DFT results

| Crystal | Space group | Case | Functional | Remark | Result |
|---|---|---|---|---|---|
| tetragonal GeO2 | - | point defect W_Ge, 1 × 10²⁰ cm⁻³ defects in the +1 charge state, 1 unpaired electron each, excluding scattering by free carriers | HSE06 (partly with r2SCAN force constants) + T-matrix and Boltzmann transport | the same calculation in r2SCAN missed its lab check on dopants that give free carriers; the defect's scattering is probably a little low; leaves out scattering by the defect's spin or reorientation | average rate of phonon scattering by defects at 1.5 THz from bond-stiffness changes alone 0.13 ns⁻¹; average rate of phonon scattering by defects at 2 THz from bond-stiffness changes alone 0.35 ns⁻¹; average rate of phonon scattering by defects at 3 THz from bond-stiffness changes alone 1.7 ns⁻¹; average rate of phonon scattering by defects at 4 THz from bond-stiffness changes alone 12 ns⁻¹; average rate of phonon scattering by defects at 6 THz from bond-stiffness changes alone 29 ns⁻¹; average rate of phonon scattering by defects at 8 THz from bond-stiffness changes alone 23 ns⁻¹ |
| wurtzite ZnO | P63mc | K on Zn's site, charge -1, no free-carrier scattering, 1e20 defects/cm³ | r2SCAN + T-matrix and Boltzmann transport | this method missed its lab check on dopants that give free carriers; the defect's scattering is probably a little low | average rate of phonon scattering by defects at 1.5 THz from bond-stiffness changes alone 24 ns⁻¹; average rate of phonon scattering by defects at 2 THz from bond-stiffness changes alone 140 ns⁻¹; average rate of phonon scattering by defects at 3 THz from bond-stiffness changes alone 57 ns⁻¹; average rate of phonon scattering by defects at 4 THz from bond-stiffness changes alone 49 ns⁻¹ |
| cubic InP | No. 216 | point defect Ni_In, defect charge -1, spin moment 2 μB, concentration 1·10²⁰ cm⁻³, neglecting scattering by free electrons and holes | PBEsol (partly with r2SCAN force constants) + T-matrix and Boltzmann transport | the same calculation in r2SCAN missed its lab check on dopants that give free carriers; the defect's scattering is probably a little low; leaves out scattering by the defect's spin or reorientation; from a small supercell, whose images affect the defect strongly; sensitive to a small gap between the defect's levels | average rate of phonon scattering by defects at 0.5 THz from bond-stiffness changes alone 2.0 ns⁻¹; average rate of phonon scattering by defects at 1 THz from bond-stiffness changes alone 150 ns⁻¹; average rate of phonon scattering by defects at 1.5 THz from bond-stiffness changes alone 57 ns⁻¹; average rate of phonon scattering by defects at 2 THz from bond-stiffness changes alone 69 ns⁻¹; average rate of phonon scattering by defects at 3 THz from bond-stiffness changes alone 14 ns⁻¹ |
| ZnTe | No. 216 | point defect H_Te, charge state +1, off-site H (interstitial–vacancy-like), free-carrier scattering neglected, defect concentration 1×10²⁰ cm⁻³ | PBEsol (partly with r2SCAN force constants) + T-matrix and Boltzmann transport | the same calculation in r2SCAN missed its lab check on dopants that give free carriers; the defect's scattering is probably a little low | average rate of phonon scattering by defects at 0.5 THz from bond-stiffness changes alone 0.85 ns⁻¹; average rate of phonon scattering by defects at 1 THz from bond-stiffness changes alone 84 ns⁻¹; average rate of phonon scattering by defects at 1.5 THz from bond-stiffness changes alone 69 ns⁻¹; average rate of phonon scattering by defects at 2 THz from bond-stiffness changes alone 72 ns⁻¹ |
| zinc-blende AlAs | - | point defect Ni_Al, charge state 0, 3 unpaired spins, defect concentration 1e20 cm⁻³ | HSE06 (partly with r2SCAN force constants) + T-matrix and Boltzmann transport | the same calculation in r2SCAN missed its lab check; leaves out scattering by the defect's spin or reorientation | average rate of phonon scattering by defects at 0.5 THz from bond-stiffness changes alone 0.011 ns⁻¹; average rate of phonon scattering by defects at 1 THz from bond-stiffness changes alone 0.18 ns⁻¹; average rate of phonon scattering by defects at 1.5 THz from bond-stiffness changes alone 0.97 ns⁻¹; average rate of phonon scattering by defects at 2 THz from bond-stiffness changes alone 6.6 ns⁻¹; average rate of phonon scattering by defects at 3 THz from bond-stiffness changes alone 44 ns⁻¹; average rate of phonon scattering by defects at 4 THz from bond-stiffness changes alone 41 ns⁻¹ |
| ZnInGaO4 | No. 160 | point defect Sc_Ga, ordered cell, neutral defect density 1e20 cm⁻³ | HSE06 (partly with r2SCAN force constants) + T-matrix and Boltzmann transport | the same calculation in r2SCAN missed its lab check; the real, disordered material conducts heat much less well | average rate of phonon scattering by defects at 0.5 THz from bond-stiffness changes alone 0.0012 ns⁻¹; average rate of phonon scattering by defects at 1 THz from bond-stiffness changes alone 0.019 ns⁻¹; average rate of phonon scattering by defects at 2 THz from bond-stiffness changes alone 0.47 ns⁻¹ |
| zinc-blende BAs | - | point defect Y_B, defect charge +2, Y in a relaxed off-site position, scattering by free carriers excluded, 1e20 defects per cm³ | HSE06 (partly with r2SCAN force constants) + T-matrix and Boltzmann transport | the same calculation in r2SCAN missed its lab check on dopants that give free carriers; rough, as its electronic state depends on the k-points; the force constants are rough | average rate of phonon scattering by defects at 1.5 THz from bond-stiffness changes alone 3.7 ns⁻¹; average rate of phonon scattering by defects at 2 THz from bond-stiffness changes alone 60 ns⁻¹; average rate of phonon scattering by defects at 3 THz from bond-stiffness changes alone 51 ns⁻¹; average rate of phonon scattering by defects at 4 THz from bond-stiffness changes alone 140 ns⁻¹; average rate of phonon scattering by defects at 6 THz from bond-stiffness changes alone 99 ns⁻¹; average rate of phonon scattering by defects at 8 THz from bond-stiffness changes alone 100 ns⁻¹ |
| baddeleyite (ZrO2) | - | point defect H_O, three-coordinate oxygen site, charge state -1, defect density 1 × 10^20 cm^-3, without electron-phonon scattering | r2SCAN + T-matrix and Boltzmann transport | this method missed its lab check on dopants that give free carriers; the defect's scattering is probably a little low; the change in the bonds probably reaches beyond the atoms calculated; the host's anharmonic force constants fit less well than usual; sensitive to a small gap between the defect's levels | average rate of phonon scattering by defects at 1.5 THz from bond-stiffness changes alone 2.8 ns⁻¹; average rate of phonon scattering by defects at 2 THz from bond-stiffness changes alone 11 ns⁻¹; average rate of phonon scattering by defects at 3 THz from bond-stiffness changes alone 81 ns⁻¹; average rate of phonon scattering by defects at 4 THz from bond-stiffness changes alone 99 ns⁻¹; average rate of phonon scattering by defects at 6 THz from bond-stiffness changes alone 110 ns⁻¹; average rate of phonon scattering by defects at 8 THz from bond-stiffness changes alone 120 ns⁻¹ |
| alpha-Al2O3 | R-3c | Cr on Al's site, charge -1, 4 unpaired electrons, no free-carrier scattering, 1e20 defects/cm³ | PBEsol (partly with r2SCAN force constants) + T-matrix and Boltzmann transport | the same calculation in r2SCAN missed its lab check on dopants that give free carriers; the defect's scattering is probably a little low; leaves out scattering by the defect's spin or reorientation; sensitive to a small gap between the defect's levels | average rate of phonon scattering by defects at 2 THz from bond-stiffness changes alone 0.90 ns⁻¹; average rate of phonon scattering by defects at 3 THz from bond-stiffness changes alone 6.0 ns⁻¹; average rate of phonon scattering by defects at 4 THz from bond-stiffness changes alone 31 ns⁻¹; average rate of phonon scattering by defects at 6 THz from bond-stiffness changes alone 94 ns⁻¹; average rate of phonon scattering by defects at 8 THz from bond-stiffness changes alone 89 ns⁻¹; average rate of phonon scattering by defects at 12 THz from bond-stiffness changes alone 110 ns⁻¹ |
| zinc-blende Ge0.5Si0.5 | No. 216 | point defect Sr_Si, ordered approximant, uncharged defects at 1 x 10^20/cm3, strontium relaxed out of the substitutional site, much like a close vacancy–interstitial pair | HSE06 (partly with r2SCAN force constants) + T-matrix and Boltzmann transport | the same calculation in r2SCAN missed its lab check; rough, as its electronic state depends on the k-points; the real, disordered material conducts heat much less well; rough, as an atom is too loosely held to be harmonic | average rate of phonon scattering by defects at 0.5 THz from bond-stiffness changes alone 0.13 ns⁻¹; average rate of phonon scattering by defects at 1 THz from bond-stiffness changes alone 160 ns⁻¹; average rate of phonon scattering by defects at 1.5 THz from bond-stiffness changes alone 10 ns⁻¹; average rate of phonon scattering by defects at 2 THz from bond-stiffness changes alone 94 ns⁻¹; average rate of phonon scattering by defects at 3 THz from bond-stiffness changes alone 150 ns⁻¹; average rate of phonon scattering by defects at 4 THz from bond-stiffness changes alone 110 ns⁻¹ |
| 4H-SiC | - | point defect Ni_i, 4H, defect charge +1, N_unpaired = 1, free carriers ignored, 1e20 cm^-3 defects | HSE06 (partly with r2SCAN force constants) + T-matrix and Boltzmann transport | the same calculation in r2SCAN missed its lab check on dopants that give free carriers; the defect's scattering is probably a little low; leaves out scattering by the defect's spin or reorientation; rough, as its electronic state depends on the k-points | average rate of phonon scattering by defects at 2 THz from bond-stiffness changes alone 0.13 ns⁻¹; average rate of phonon scattering by defects at 3 THz from bond-stiffness changes alone 0.73 ns⁻¹; average rate of phonon scattering by defects at 4 THz from bond-stiffness changes alone 2.9 ns⁻¹; average rate of phonon scattering by defects at 6 THz from bond-stiffness changes alone 56 ns⁻¹; average rate of phonon scattering by defects at 8 THz from bond-stiffness changes alone 88 ns⁻¹; average rate of phonon scattering by defects at 12 THz from bond-stiffness changes alone 98 ns⁻¹ |
| alpha-Ga2O3 | R-3c | S on O's site, neutral, 1e20 defects/cm³ | HSE06 (partly with r2SCAN force constants) + T-matrix and Boltzmann transport | the same calculation in r2SCAN missed its lab check | average rate of phonon scattering by defects at 1.5 THz from bond-stiffness changes alone 1.4 ns⁻¹; average rate of phonon scattering by defects at 2 THz from bond-stiffness changes alone 5.6 ns⁻¹; average rate of phonon scattering by defects at 3 THz from bond-stiffness changes alone 110 ns⁻¹; average rate of phonon scattering by defects at 4 THz from bond-stiffness changes alone 88 ns⁻¹; average rate of phonon scattering by defects at 6 THz from bond-stiffness changes alone 78 ns⁻¹; average rate of phonon scattering by defects at 8 THz from bond-stiffness changes alone 130 ns⁻¹ |
| rutile SnO2 | - | point defect P_O, charge state +3, off-site P (interstitial–vacancy-like), free-carrier scattering neglected, defect concentration 1×10²⁰ cm⁻³ | HSE06 (partly with r2SCAN force constants) + T-matrix and Boltzmann transport | the same calculation in r2SCAN missed its lab check on dopants that give free carriers; the defect's scattering is probably a little low | average rate of phonon scattering by defects at 1.5 THz from bond-stiffness changes alone 21 ns⁻¹; average rate of phonon scattering by defects at 2 THz from bond-stiffness changes alone 130 ns⁻¹; average rate of phonon scattering by defects at 3 THz from bond-stiffness changes alone 200 ns⁻¹; average rate of phonon scattering by defects at 4 THz from bond-stiffness changes alone 170 ns⁻¹; average rate of phonon scattering by defects at 6 THz from bond-stiffness changes alone 180 ns⁻¹; average rate of phonon scattering by defects at 8 THz from bond-stiffness changes alone 170 ns⁻¹ |
| zinc-blende AlSb | - | point defect O_Sb, defect charge +1, O in a relaxed off-site position, scattering by free carriers excluded, 1e20 defects per cm³ | r2SCAN + T-matrix and Boltzmann transport | this method missed its lab check on dopants that give free carriers; the defect's scattering is probably a little low | average rate of phonon scattering by defects at 0.5 THz from bond-stiffness changes alone 0.39 ns⁻¹; average rate of phonon scattering by defects at 1 THz from bond-stiffness changes alone 14 ns⁻¹; average rate of phonon scattering by defects at 1.5 THz from bond-stiffness changes alone 130 ns⁻¹; average rate of phonon scattering by defects at 2 THz from bond-stiffness changes alone 94 ns⁻¹; average rate of phonon scattering by defects at 3 THz from bond-stiffness changes alone 120 ns⁻¹ |
| C | No. 227 | point defect Te_C, 1 × 10²⁰ cm⁻³ defects in the +1 charge state, 1 unpaired electron each, excluding scattering by free carriers | r2SCAN + T-matrix and Boltzmann transport | this method missed its lab check on dopants that give free carriers; leaves out scattering by the defect's spin or reorientation | average rate of phonon scattering by defects at 4 THz from bond-stiffness changes alone 2.6 ns⁻¹; average rate of phonon scattering by defects at 6 THz from bond-stiffness changes alone 22 ns⁻¹; average rate of phonon scattering by defects at 8 THz from bond-stiffness changes alone 180 ns⁻¹; average rate of phonon scattering by defects at 12 THz from bond-stiffness changes alone 210 ns⁻¹; average rate of phonon scattering by defects at 16 THz from bond-stiffness changes alone 150 ns⁻¹; average rate of phonon scattering by defects at 24 THz from bond-stiffness changes alone 120 ns⁻¹ |